r2SCAN predicts that Ti substituting for Al at the coincidence interface of NiAl(110) with N-terminated wurtzite AlN(000-1) (one solute atom per 0.93 nm², matched at 8:11 surface cells, rotated by 12.4°, AlN strained by 3.7% and -2.7%) (remark: not checked against measurements; an idealized interface, with no sites tried inside the AlN; the conductor would break within itself first; includes a transfer of charge that parted faces wouldn't have) has a free-surface segregation energy from a substitutional site in bulk NiAl (negative if bound) (solute on the AlN fracture surface) of -3.56 eV.